Calculated properties

Formula; Symmetry; Theory; Elastic constant C33 [GPa]; Elastic constant C44 [GPa]; Drude plasma energy (mean over directions) [eV]; Drude plasma energy (in the basal plane) [eV]; Drude plasma energy (along c) [eV]; Resistivity times mean free path, ρλ (mean over directions) [10⁻¹⁶ Ω m²]
MoB2; I41/amd; DFT (PBEsol); 537.5; 185.8; 7.164; 7.910; 5.370; 6.381